Computed values

We ran PBEsol ΔSCF on r2SCAN geometries on a Mo dopant on a Hf site (MoHf) in monoclinic HfO$_{2}$ (charge +2, atom: Hf with 7 O at 2.03 to 2.22 Å, 4.0 Å from the defect) (remark: such values missed their lab check, which had only other elements; the frozen core may make Hf's shifts 10 to 20% too large) and found that its ΔE$_{B}$(Hf 4f) relative to the perfect crystal is 0.54 eV.
When a Hf atom (bonded to 6 O at 1.99 to 2.71 Å; 2.2 Å from the defect's centre; 0.7 Å into the amorphous HfO2 from the interface) at an O vacancy (charge +2; 0.3 Å into the amorphous Al2O3 from the interface) in a stack of a-HfO$_{2}$ on a-Al$_{2}$O$_{3}$ is calculated with PBEsol ΔSCF on HSE06 geometries (remark: atoms' shifts narrowly missed their lab check; one small model of the interface; includes a wider rearrangement of the stack; atoms move off their sites; the defect has rebonded away from its first site; the frozen core made Hf's shifts 21% too large in test molecules; not converged with the cell's size), the E$_{B}$ − ⟨E$_{B}$⟩ for Hf 4f (average taken inside the amorphous HfO$_{2}$ without the defect) is 0.80 eV and the initial-state contribution to the Hf 4f core-level shift relative to the mean line position inside defect-free amorphous HfO$_{2}$ is 0.66 eV.
We ran HSE06 ΔSCF on a Hf atom (bonded to 6 O at 2.03 to 2.12 Å; 2.8 Å into the amorphous HfO2 from the interface) in a stack of amorphous HfO2 on amorphous In2O3 (remark: atoms' shifts narrowly missed their lab check; one small model of the interface; the frozen core made Hf's shifts 21% too large in test molecules) and found that its Hf 4f chemical shift from the average binding energy in the bulk-like region of the amorphous HfO$_{2}$ is -0.58 eV.
When a Hf atom (bonded to 5 O at 2.02 to 2.17 Å and 1 H at 2.24 Å; bonded to the added H; 0.3 Å into the amorphous HfO2 from the interface) at an O vacancy with added 2 H (charge +2; 0.1 Å into the amorphous InGaZn4O7 from the interface) in a stack of a-HfO$_{2}$ on a-InGaZn$_{4}$O$_{7}$ is calculated with HSE06 ΔSCF (remark: atoms' shifts narrowly missed their lab check; one small model of the interface; includes a wider rearrangement of the stack; the frozen core made Hf's shifts 21% too large in test molecules), the Hf 4f chemical shift relative to the same atom in the absence of the defect is 0.38 eV.
When a Hf atom (bonded to 6 O at 2.05 to 2.22 Å; 3.9 Å into the amorphous HfO2 from the SiO2/HfO2 interface nearest the channel's upper face) in a stack of HfO2/SiO2 on Si(001) (model 2) is calculated with HSE06 ΔSCF (remark: atoms' shifts narrowly missed their lab check; one small model of the interface; a final state kept from drawing electrons into an empty level; the frozen core made Hf's shifts 21% too large in test molecules), the Hf 4f chemical shift from the average binding energy in the bulk-like region of the amorphous HfO$_{2}$ is 0.02 eV.
We ran r2SCAN ΔSCF on HSE06 geometries on a Hf atom (bonded to 6 O at 1.95 to 2.36 Å and 1 F at 2.09 Å; bonded to the added F; 1.4 Å into the amorphous HfO2 from the interface) at an O vacancy with added F (charge -1; 1.6 Å into the amorphous HfO2 from the interface) in a stack of a-HfO$_{2}$ on a-SiO$_{2}$ (remark: atoms' shifts narrowly missed their lab check; one small model of the interface; includes a wider rearrangement of the stack; atoms move off their sites; the frozen core made Hf's shifts 21% too large in test molecules) and found that its Hf 4f chemical shift relative to the same atom in the absence of the defect is 0.03 eV.
When a Hf atom (bonded to 6 O at 2.00 to 2.23 Å; 0.1 Å into the amorphous HfO2 from the interface) in a stack of a-HfO$_{2}$ on a-In$_{3}$GaZn$_{2}$O$_{8}$ is calculated with PBEsol ΔSCF on HSE06 geometries (remark: atoms' shifts narrowly missed their lab check; one small model of the interface; the frozen core made Hf's shifts 21% too large in test molecules), the Hf 4f chemical shift from the average binding energy in the bulk-like region of the amorphous HfO$_{2}$ is -0.17 eV, the Hf 4f BE shift due to initial-state effects, relative to the average BE inside the a-HfO$_{2}$ layer is -0.15 eV and the ΔBE(Hf 4f) from final-state screening (vs. a-HfO$_{2}$ interior average) is -0.02 eV.
When a Hf dopant on a Si site neighboring a H interstitial defect ($\mathrm{Hf_{Si}}$–$\mathrm{H_{i}}$) in α-quartz SiO$_{2}$ [No. 154] (charge +1, atom: Hf with 4 O at 1.90 to 2.09 Å, part of the defect) is calculated with PBEsol ΔSCF on r2SCAN geometries (remark: such values missed their lab check, which had only other elements; the frozen core may make Hf's shifts 10 to 20% too large), the Hf 4f BE shift referenced to the hafnium-on-silicon defect with charge 0 is 1.60 eV.
When a Hf atom (bonded to 5 O at 1.93 to 2.13 Å; 2.6 Å from the defect's centre; 2.2 Å into the amorphous HfO2 from the interface) at an O vacancy (charge +2; 2.1 Å into the amorphous HfO2 from the interface) in a stack of a-HfO$_{2}$ on monolayer MoS$_{2}$ is calculated with PBEsol ΔSCF on HSE06+D3(BJ) geometries (remark: atoms' shifts narrowly missed their lab check; one small model of the interface; the frozen core made Hf's shifts 21% too large in test molecules), the Hf 4f chemical shift relative to the same atom in the absence of the defect is 0.43 eV, the ΔE$_{B}$^initial(Hf 4f) vs. the same atom without the defect is 0.34 eV and the final-state component of the Hf 4f CLS vs. the same atom in the defect-free cell is 0.09 eV.
When a Hf atom (bonded to 6 O at 2.01 to 2.28 Å; 4.3 Å into the amorphous HfO2 from the interface) in a stack of HfO$_{2}$ on the In-terminated InAs(001) surface is calculated with HSE06 ΔSCF (remark: atoms' shifts narrowly missed their lab check; one small model of the interface; the frozen core made Hf's shifts 21% too large in test molecules), the Hf 4f chemical shift from the average binding energy in the bulk-like region of the amorphous HfO$_{2}$ is 0.17 eV.
We ran r2SCAN ΔSCF on an Al dopant on a Zr site neighboring the O vacancy (AlZr–VO) in monoclinic HfZrO$_{4}$ [No. 7] (polar orthorhombic phase, Hf and Zr in alternate (001) planes, charge +1, on the O site with 2 Zr at 2.04 to 2.16 Å and 1 Hf at 2.13 Å, atom: Hf with 6 O at 2.01 to 2.15 Å, 2.3 Å from the defect) (remark: such values missed their lab check, which had only other elements; the frozen core may make Hf's shifts 10 to 20% too large) and found that its ΔE$_{B}$(Hf 4f) relative to the perfect crystal is 0.25 eV, its initial-state Hf 4f binding-energy shift with respect to the pristine crystal is 0.24 eV and its screening contribution to the Hf 4f binding-energy shift with respect to the pristine crystal is 0.01 eV.
When a Hf atom (bonded to 7 O at 2.00 to 2.56 Å; 2.0 Å into the amorphous Hf0.5Zr0.5O2 from the SiO2/Hf0.5Zr0.5O2 interface nearest the channel's lower face) in a stack of Hf$_{0.5}$Zr$_{0.5}$O$_{2}$-on-SiO$_{2}$ dielectric stack on the (001) surface of silicon is calculated with r2SCAN ΔSCF on HSE06 geometries (remark: atoms' shifts narrowly missed their lab check; one small model of the interface; a final state kept from drawing electrons into an empty level; the frozen core made Hf's shifts 21% too large in test molecules), the Hf 4f chemical shift from the average binding energy in the bulk-like region of the amorphous Hf$_{0.5}$Zr$_{0.5}$O$_{2}$ is -0.07 eV.
When a Hf dopant on an In site neighboring a F interstitial defect ($\mathrm{Hf_{In}}$–$\mathrm{F_{i}}$) in monoclinic InGaZnO$_{4}$ [No. 10] (Ga and Zn ordered in rows, charge 0, on the In site with 6 O at 2.17 to 2.23 Å, atom: Hf with 7 O at 2.12 to 2.31 Å and 1 F at 2.20 Å, part of the defect) is calculated with r2SCAN ΔSCF (remark: such values missed their lab check, which had only other elements; the frozen core may make Hf's shifts 10 to 20% too large), the Hf 4f BE shift referenced to the hafnium-on-gallium defect with charge +1 is 0.13 eV, the initial-state contribution to the Hf 4f core-level shift relative to substitutional Hf on the Ga site in charge state +1 is 0.23 eV and the final-state contribution to the Hf 4f core-level shift relative to Hf on the Ga site in charge state +1 is -0.10 eV.
We ran PBEsol ΔSCF on HSE06 geometries on a Hf atom (bonded to 5 O at 1.98 to 2.14 Å; 0.9 Å into the amorphous Hf0.5Zr0.5O2 from the interface) in a stack of amorphous Hf0.5Zr0.5O2 on amorphous SiO2 (remark: atoms' shifts narrowly missed their lab check; one small model of the interface; the frozen core made Hf's shifts 21% too large in test molecules) and found that its Hf 4f chemical shift from the average binding energy in the bulk-like region of the amorphous Hf$_{0.5}$Zr$_{0.5}$O$_{2}$ is 0.18 eV, its Hf 4f BE shift due to initial-state effects, relative to the average BE inside the a-Hf$_{0.5}$Zr$_{0.5}$O$_{2}$ layer is -0.06 eV and its ΔBE(Hf 4f) from final-state screening (vs. a-Hf$_{0.5}$Zr$_{0.5}$O$_{2}$ interior average) is 0.24 eV.
When a Hf atom (bonded to 5 O at 2.00 to 2.14 Å and 1 F at 2.06 Å; bonded to the added F; 3.1 Å into the amorphous HfO2 from the electrode's outer plane) at interstitial F (2.5 Å into the amorphous HfO2 from the electrode's outer plane) in a stack of amorphous HfO$_{2}$ sandwiched between TiN(001) electrodes with 5.2 additional O atoms/nm² is calculated with r2SCAN ΔSCF (remark: atoms' shifts narrowly missed their lab check; one small model of the interface; the stack has a lower, rebuilt form; includes a wider rearrangement of the stack; atoms move off their sites; the shift's zero is unsure by a few tenths of an eV; the frozen core made Hf's shifts 21% too large in test molecules), the Hf 4f core-level shift (CLS) referenced to the average binding energy 3 to 5.5 Å from the metal in amorphous HfO$_{2}$ with the defect absent is -0.11 eV.
We ran PBEsol ΔSCF on r2SCAN geometries on a Hf atom (bonded to 7 O at 2.09 to 2.27 Å; 2.3 Å from the defect's centre; 2.8 Å into the orthorhombic Hf0.5Zr0.5O2 from the electrode's outer plane that the polarization points away from) at an O vacancy (3.9 Å into the orthorhombic Hf0.5Zr0.5O2 from the electrode's outer plane that the polarization points away from) in a stack of W(001)/Hf$_{0.5}$Zr$_{0.5}$O$_{2}$ (orthorhombic)/W(001) + 6.0 O/nm² (remark: atoms' shifts narrowly missed their lab check; one small model of the interface; the stack has a lower, rebuilt form; includes a wider rearrangement of the stack; a final state screened by an electron from the metal, up to 1 eV under the poorly screened one; the shift's zero is unsure by a few tenths of an eV; the frozen core made Hf's shifts 21% too large in test molecules) and found that its core-level Hf 4f binding-energy shift (relative to the mean line 3 to 5.5 Å from the metal in the orthorhombic Hf0.5Zr0.5O2 without the defect) is -0.11 eV, its initial-state part of the Hf 4f shift (relative to the mean line 3 to 5.5 Å from the metal in the orthorhombic Hf0.5Zr0.5O2 without the defect) is 0.16 eV and its final-state (screening) part of the Hf 4f shift (relative to the mean line 3 to 5.5 Å from the metal in the orthorhombic Hf0.5Zr0.5O2 without the defect) is -0.27 eV.
We ran PBEsol ΔSCF on HSE06 geometries on a Hf atom (bonded to 7 O at 2.08 to 2.29 Å; 4.8 Å into the amorphous HfO2 from the interface) in a stack of a-HfO$_{2}$ on a-InGa$_{3}$Zn$_{2}$O$_{8}$ (remark: atoms' shifts narrowly missed their lab check; one small model of the interface; the frozen core made Hf's shifts 21% too large in test molecules) and found that its Hf 4f chemical shift from the average binding energy in the bulk-like region of the amorphous HfO$_{2}$ is -0.12 eV, its Hf 4f BE shift due to initial-state effects, relative to the average BE inside the a-HfO$_{2}$ layer is -0.12 eV and its ΔBE(Hf 4f) from final-state screening (vs. a-HfO$_{2}$ interior average) is 0.00 eV.